First-principles data

Task: estimate the HISS result for V_O near the a-La₂O₃/a-HfO₂ interface (distance to interface 1 = 2.3 Å, in a-La₂O₃, La coordination number 4) (remark: one site in one model; the glass itself may hold the carrier; not converged with the cell's size; the same calculation in HSE06 missed its lab check).
Answer: -1/-2 CTL referenced to the VBM of amorphous La₂O₃ 5.08 eV

Q: What does HISS give for V_O near the a-La₂O₃/a-SiO₂ interface (6.0 Å into the a-SiO₂ from interface 1) (remark: one site in one model; the same calculation in HSE06 missed its lab check)?
A: The +2/0 CTL referenced to the VBM of amorphous La₂O₃ is 0.72 eV.